Calculated properties

According to PBE, Li8TiO6 in R-3 has a theoretical electronic band gap of 3.3 eV.